First-principles data

formula; symmetry; case; functional; remark; result
surface decomposition of SiCl₃F* to SiCl₃* + F* on the Si termination of tetragonal-phase WSi₂(112); -; -; harmonic transition-state theory on r2SCAN+rVV10//rev-vdW-DF2; "the same calculation in rev-vdW-DF2 missed its lab check on barriers; a lower path, on which other bonds change too, may exist; only an estimate, as no saddle converged"; "decadic logarithm of the forward rate coefficient in s⁻¹ at 200 °C 3.1; decadic logarithm of the forward rate coefficient in s⁻¹ at 300 °C 4.7; decadic logarithm of the forward rate coefficient in s⁻¹ at 400 °C 5.8; base-10 logarithm of the per-site reverse rate constant in s⁻¹ at 300 °C and unit coverages -7.3; log10 of the reactive sticking coefficient at 300 °C -8.2"
O(2×2)/Ru(0001) surface with hcp-site O at 1/4 ML coverage; -; "C atom (in C6H18N3Ti; bonded to 3 H and N; one of 6 alike) of the adsorbed product of the step Ti(NMe2)4 → Ti(NMe2)3* + NMe2*, adsorbed at a surface density of 0.99 × 10¹⁴ per cm²"; PBEsol ΔSCF on r2SCAN+rVV10 geometries; "its lab check passed, but had no case like this; the product may have lower forms; the hole is probably overscreened in this small cell; a charge-transfer final state, so the main line may lie higher"; C 1s XPS peak position on a Fermi-referenced binding-energy scale calibrated with one measured line 285.96 eV
CH₃C(CH₃)N_ads → CH₃C(CH₂)N_ads + H_ads on silicon-terminated CoSi₂(111); -; -; rev-vdW-DF2; -; "carbon-hydrogen distance in the activated complex (bond being broken) 1.62 angstrom; rigid-slab imaginary frequency at the first-order saddle point, given as a positive number 1217 cm⁻¹; net adsorbate charge at the transition state from Bader analysis -1.05 e; ZPE correction to E_a,fwd -0.18 eV"
single N-for-O substitution in an amorphous InGaZnO₄ model obtained by cooling at 3 K ps⁻¹; -; on the oxygen site formerly bound to gallium at 1.85 Å, zinc at 1.97 and 2.14 Å and indium at 2.21 Å; hybrid DFT (HSE06); "a learned potential made the glass; not checked against measurements, and a related check on crystals missed; the RPA puts such levels lower in energy; one site in one model; includes a lasting rearrangement of the glass"; (+/-) level's depth below the conduction band minimum 1.07 eV
diamond cubic Si; Fd-3m; Re on Si's site, charge -1, no free-carrier scattering; r2SCAN + T-matrix and Boltzmann transport; this method missed its lab check on dopants that give free carriers; "lattice thermal conductivity at 300 K for a defect concentration of 1 × 10¹⁷ cm⁻³ 163 W/m·K; κ_lat(300 K) at a defect concentration of 1×10¹⁸ cm⁻³ 154 W/m·K; lattice thermal conductivity κ_l (300 K, 1e19 defects/cm³) 120 W/m·K; lattice heat conductivity for 1 × 10²⁰ defects per cubic centimetre at 300 K 58.2 W/m·K"
gaseous AlC10H21N2, the monomer of Al2(C8H15N2)2(Me)4 (C8H15N2 has SMILES CC(C)(C)N=C1CCC[N-]1); -; from the crystal with space group P21/c, 4 formula units per primitive cell; rev-vdW-DF2; -; total dipole moment 3.84 D
gas-phase ion-pair formation e⁻ + AlMe2Et → AlMe2⁺ + C2H5⁻ + e⁻; -; -; ωB97M-V//ωB97X-D3(BJ); not checked against measurements; 0 K thermochemical limit for the reaction 9.60 eV
In-Ga-O in the amorphous phase (In:Ga at. ratio 3:1); -; "O atom (bonded to 4 In; 3.95 Å from the defect) at interstitial H (charge +1; as a hydroxyl; nearest metals In at 2.6 Å, In at 2.7 Å, In at 2.8 Å, Ga at 2.9 Å and In at 3.5 Å)"; HSE06 on r2SCAN geometries; "such values missed their lab check; a learned potential made the glass"; ¹⁷O NMR quadrupolar coupling parameter C_Q -3.12 MHz
bond scission in adsorbed SiH₂N(CH₃)₂ yielding SiHN(CH₃)₂* + H* on the Ni/Si termination of NiSi(010) (Miller indices for b < a < c); -; -; optB88-vdW//rev-vdW-DF2; the same calculation in rev-vdW-DF2 missed its lab check; activation barrier relative to the adsorbed reactant 0.18 eV
gas-phase reaction [GaMe2Br]2 → 2 GaMe2Br; -; -; a collision-limit estimate on ωB97M-V//PBE0-D3(BJ); not checked against measurements; "upper limit of log10 k∞ (k∞ in s⁻¹) at 200 °C 8.1; upper limit of log10 k∞ (k∞ in s⁻¹) at 300 °C 9.9; upper limit of log10 k∞ (k∞ in s⁻¹) at 400 °C 11.2"
formation of the N⁺/NCC⁻ ion pair in electron collisions with free C₂N₂ molecules; -; parent molecule: cyanogen; B2GP-PLYP-D3(BJ)//ωB97X-D3(BJ); not checked against measurements; 0 K thermochemical limit for the reaction 20.47 eV
hydroxylated α-Al₂O₃(0001) slab carrying 15.3 bridging OH groups per square nanometer of surface; -; "surface O atom (bonded to 2 Al, and to Al of the adsorbate; accepting an H bond from O; level with the adsorbate-free surface's top heavy atom; one of 2 alike) beside the adsorbed product of the step O-H* + O-AlMe2* → (O)2AlMe* + CH4 (earlier: AlMe3 monomer binds at O-H and loses Me as CH4), adsorbed at a surface density of 0.73 × 10¹⁴ per cm²"; HSE06 ΔSCF on r2SCAN+rVV10 geometries; "its lab check passed, but had no case like this; the product may have lower forms"; "O 1s binding energy (referenced to the vacuum level of the adsorbate-free surface, calibrated to one measured line) 533.84 eV; O 1s CLS relative to the substrate component -0.32 eV"
anatase TiO2; I41/amd; Re on Ti's site; DD-RSH-CAM; -; emission linewidth at 300 K for hole capture by the +2 charge state 0.77 eV
wurtzite AlN(0001) capacitor with Zr-terminated ZrB₂(0001) electrodes under short-circuit boundary conditions; -; 8 cation planes thick, AlB2-type ZrB2 strained to fit the film, abrupt single-domain model, at the interface that the polarization points toward; r2SCAN+rVV10; not checked against measurements; "number of contacts per unit area between film Al and electrode Zr atoms 36.0 per nm²; shortest Al(film)–Zr(electrode) distance 3.04 angstrom; average contact length d_avg from aluminum in the film to zirconium in the electrode 3.05 angstrom"
oxidation of the Si-Si bond in the silicon cluster model Si(OH)₃-SiH₃ by HOCl in aqueous solution; -; single-step oxidation in 1 M etchant, 3 extra water molecules treated explicitly; ωB97M-V/SMD//B3LYP-D4; this method missed its lab check; "ΔG(separated reactants → reactant complex) at 25 °C 21.8 kJ mol⁻¹; Gibbs energy of the transition state relative to the separated reactants (2 Si-O bonds form, Si-Si breaks, O-Cl breaks and 3 H transfers, 25 °C) 75.5 kJ/mol; free energy of the product complex with respect to the isolated reactants at 25 °C -467.6 kJ mol⁻¹"
amorphous phase of In-Ga-Zn-O with 5:1:6 cation stoichiometry; -; O atom (bonded to 3 In and 1 Zn at 1.98 to 2.35 Å), sample 2, generated by quenching, no defect introduced; LAK on r2SCAN geometries; "such values missed their lab check; a learned potential made the glass"; ¹⁷O NMR quadrupolar coupling parameter C_Q -3.33 MHz
amorphous phase of In-Ga-Zn-O with 4:2:3 cation stoichiometry; -; O atom (neighbours Zn at 1.94 Å (which has 4 O), In at 2.05 Å (5 O), In at 2.16 Å (5 O)), pristine structure from quench run 1, 1 eV line broadening, absolute energy scale set by the measured peak of ZnO; r2SCAN with a full core hole; "such values missed their lab check; a learned potential made the glass"; "oxygen K-edge XAS onset (0.25 Mb cross-section threshold) 531.49 eV; O K-edge XAS centroid (528–548 eV) 538.32 eV; energy position of peak 1 of 3 in the O K-edge X-ray absorption near-edge structure 533.1 eV; O K-edge NEXAFS peak energy (2nd peak out of 3) 535.2 eV; O K-edge absorption peak energy (3rd of 3 peaks) 537.7 eV"
reaction of HF₂⁻ with the cyclic SiF₂O(SiH₂O)₂ cluster in water (strained SiO₂ model, breaking the Si–O bond of SiF₂-O); -; 1 M etchant plus 3 more explicit water molecules, associative channel, second alternative to the lowest channel identified; r2SCAN-D4/SMD//B3LYP-D4; this method missed its lab check; Gibbs free energy of activation ΔG‡ at 25 °C for the greatest climb from the reactants or any previously reached minimum 16.9 kJ mol⁻¹
reaction IrO₂Br(g) + e⁻ → IrO₂⁺(g) + Br(g) + 2e⁻; -; -; r2SCAN-D4//ωB97X-D3(BJ); not checked against measurements; 0 K thermochemical limit for the reaction 13.73 eV
TiO₂ in the rutile structure with Y on 2 of the Ti sites and 1 O site left vacant in 8 formula units; -; lowest-energy configuration found, (001) film under +2% biaxial strain, space group Imm2, ideal rutile axes with a ≤ b; DFT (LDA); "not checked against measurements; undoped rutile TiO2 comes out much too soft; includes local shifts around the defects"; "average Ti polar off-centering along a 0.075 angstrom; polar displacement parallel to b averaged over titanium sites 0.075 angstrom; average polar displacement of Ti along c 0.000 angstrom; point-charge polarization with formal ionic charges 7.7 μC/cm²"
the reaction Ir(CH2CCH2)* → Ir* + CH2CCH2* on Si-terminated IrSi(011) (axes b < a < c); -; -; optB88-vdW//rev-vdW-DF2; this method puts whole depositions too far uphill; ΔE_rxn (species adsorbed separately) 0.61 eV
CH₃ on an amorphous HfO₂ film surface with [OH] = 6.7 nm⁻²; -; 0.84 intact molecules per nm²; HSE06-D3//r2SCAN+rVV10; "not checked against measurements; one small patch, and a learned potential made the glass"; adsorption energy E_ads (negative = exothermic) -0.24 eV
4H-SiC; -; Al replacing C (Al(C)), 4H polytype, charge +4, Cs symmetry, atom: the defect's Al, with 3 C and 5 Si as neighbours; PBEsol at r2SCAN's lattice; -; Einstein wavenumber ν̃_E in the stiffest direction with the remaining atoms held fixed (supercell of 96 sites, one k-point) 447 cm⁻¹
gas-phase ion-pair formation e⁻ + dmap → (CH3)2NCH2CHCH3⁺ (rearranged) + O⁻ + e⁻; -; parent molecule: 1-dimethylamino-2-propoxyl radical; PBE0-D3(BJ)//ωB97X-D3(BJ); not checked against measurements; 0 K thermochemical limit for the reaction 7.56 eV
H overlayer of adatoms on Si-terminated NiSi₂(111); -; lateral cell area: 1.15 nm²; r2SCAN+rVV10//rev-vdW-DF2; "not checked against measurements; the surface itself rearranges"; "average formation energy per adsorbate at a coverage of 15.6 nm⁻², relative to gas-phase H₂ -0.12 eV; average formation energy per adsorbate at a coverage of 18.2 nm⁻², relative to gas-phase H₂ -0.07 eV; average formation energy per adsorbate at a coverage of 23.4 nm⁻², relative to gas-phase H₂ 0.04 eV"
the aqueous cleavage of the Si-O bond of Si(OH)3-OAl(OH)2(H2O) (a cluster model of a silicate of Al) by water (helped by H3PO4); -; 3 further explicit waters, etchant at 1 mol/L, associative path; ωB97M-V/C-PCM//B3LYP-D4; "this method missed its lab check; includes the metal's uptake of water; the metal may hold too few waters; forms with a further bridge, which can be much lower, were left out"; "ΔG(separated reactants → reactant complex) at 25 °C -13.4 kJ mol⁻¹; G_rel of the 1st TS (forming Si–O bond, 25 °C, zero at separated reactants) 47.2 kJ mol⁻¹; Gibbs energy change from the separated reactants to the first intermediate (adduct) at 25 °C 45.8 kJ mol⁻¹; free energy of intermediate 2 (an adduct) with respect to the isolated reactants at 25 °C 65.4 kJ mol⁻¹; ΔG(TS3, H transfer) vs. separated reactants at 25 °C 68.2 kJ mol⁻¹; G(INT3, adduct) − G(separated reactants) at 25 °C 66.4 kJ mol⁻¹"
wurtzite-type GaN; -; uniform switching path through layered-hexagonal, (0001) film, ε_biax = -1%; DFT (PBEsol); -; P_s = ΔP/2 along the c axis 137.6 μC/cm²
elementary step HI* → H* + I* on the Al-terminated (110) surface of γ-phase TiAl; -; -; rev-vdW-DF2; not checked against measurements; ΔE_rxn (species adsorbed separately) -1.74 eV
unsupported (110) thin film of fluorite-structured CeO₂ (Fm-3m) with 8 cation layers; -; bare slab, in-plane cell relaxed, areas from the unrelaxed cell; HSE06 on r2SCAN+rVV10 geometries; "this method missed its lab check; the k-mesh can miss a band edge"; ionisation energy I from bulk E_v (mean of top and bottom faces) 6.13 eV
gas-phase reaction Ge(NEt2)2 → GeH(NEt2) + EtN=CHMe; -; -; r2SCAN-D4//PBE0-D3(BJ); not checked against measurements; single-step barrier height in enthalpy at 298 K 117.0 kJ mol⁻¹
gaseous InCl(OtBu); -; name: (tert-butoxo)chloroindium; binary-encounter-Bethe (BEB) theory on Hartree-Fock orbitals with an ωB97M-V threshold; not checked against measurements; "total electron impact ionisation cross-section at 10 eV 0.181 Å²; total electron impact ionisation cross-section at 12 eV 0.471 Å²; total electron impact ionisation cross-section at 15 eV 2.12 Å²; total electron impact ionisation cross-section at 20 eV 6.12 Å²; total electron impact ionisation cross-section at 30 eV 11.9 Å²; total electron impact ionisation cross-section at 50 eV 17.2 Å²"
an O vacancy with added H near the interface of amorphous SiO2 on amorphous InGaZnO4; -; 5.6 Å into the amorphous SiO2 from interface 1; TASK; "one site in one model; shallow levels aren't counted; the passivant doesn't stay bonded at the defect; its depth differs with its charge"; "preferred charge state for a Fermi level at the valence band top of amorphous InGaZnO₄ 3 e; thermodynamically stable charge state for E_F at the a-InGaZnO₄ CBM 1 e"